{"compound": "wurtzite AlN with B on 8.33% of the cation sites, with the dopants confined to every second basal plane", "system": "stress-free, Al44B4N48 cell, uniform polarization reversal through the layered hexagonal structure", "method": "PBEsol", "remark": "not checked against measurements", "energy barrier for polarization reversal [meV per formula unit]": 236.3, "reaction energy of polarization switching, E_final − E_initial, without dopant rearrangement [meV per formula unit]": 0.0}